monoclinic LiCuIn2F8 (space group C2/m) by rev-vdW-DF2 -> ΔH_mix relative to CuInF4 (C2/m) and LiInF4 (C2/m) 9.312 meV atom⁻¹